DFT (PBEsol) predicts that neutral antisite As on the P sublattice (AsP) (site 3 of 4) in Ga₆P₄AsSb [P3m1] (36-atom cell, from the pure elements) has a formation energy of 0.14 eV.
DFT (PBEsol) gives a Rh substitutional on Si (RhSi) in Si₂CN₄ [Aea2] (12.5% Rh) a net spin moment of the cell of 1 μB and a largest spin moment on one atom of 0.345 μB.
r²SCAN+D3(BJ)-ATM gives a Ta substitutional on vanadium (Ta_V) (site 2 of 2) in YInV₂O₈ [I4̄m2] (1 in 6) a calculated widest gap near the Fermi level of 3.204 eV and a calculated gap between filled and empty levels of 3.204 eV.
r2SCAN meta-GGA gives a Sb substitutional on Bi (SbBi) in a sheet of MgZnBi (1 in 8) a lattice constant a of 4.741 Å, a height between the outermost atoms of 4.673 Å, a mean distance from the doped site to its 7 nearest neighbours of 2.967 Å and a change in area per atom of -0.089 %.
r²SCAN+D3(BJ) predicts that a sheet of NbW4S10 [Cm] (1 layer) has a mean distance to the nearest neighbour of 2.408 Å, a height between the outermost atoms of 3.127 Å, a lattice constant a of 3.211 Å and a lattice constant b of 27.85 Å.
r2SCAN meta-GGA gives the (1 1 0) surface of V₂MoSi [Ama2] (7.7 Å film) a surface energy of 2.85 J/m².
HISS+SOC predicts that a thin (110)-oriented layer of Ba₂CaTeO₆ (about 12 Å thick, with Se for the outermost O) has an electron affinity of 3.74 eV.
DFT (PBEsol) gives CaPd₂Sb [Pnma] a density of states within about 0.4 eV of the Fermi level of 0.330 states/eV per atom, a shear modulus (Hill average) of 28.51 GPa, a Young's modulus (Hill average) of 77.40 GPa, a Poisson's ratio (Hill average) of 0.357, a longitudinal speed of sound in a polycrystal of 4.115 km/s and a transverse speed of sound in a polycrystal of 1.938 km/s.
DFT-LDA predicts that YUBi₂ [P4/mmm] has a net magnetic moment of 0.66 μB per atom.
TPSSh gives Ca₂BiSbO₇ [Imma] (remark: doubtful: it includes the strain energy of another functional's geometry) an energy of mixing from Ca2Bi2O7 and Ca2Sb2O7 in the Imma structure of 21.29 meV/atom.
rVV10 predicts that an I substitutional on Se (I_Se) in 1T-VSe₂ (1 in 18) has a substitution energy of -0.21 eV.
MS-PBEl gives a neutral Zn-site vacancy (VZn) (next to 3 Al and 9 Zn) in Zn₄Al₃ [P6₃/m] (28-atom cell, Al-rich) (remark: doubtful: it includes the strain energy of another functional's geometry) a formation energy of 0.22 eV.